Simulation summary

formula  symmetry  system  theory  ionisation energy by G0W0 [eV]  electron affinity by G0W0 [eV]
Li4Re2O9  P-3c1  (0001) surface  G0W0 from r²SCAN, with the vacuum from r²SCAN  7.06  2.42
(110)-oriented thortveitite-type zinc pyrovanadate surface  -  -  G0W0 from r²SCAN, with the vacuum from r²SCAN  8.44  4.78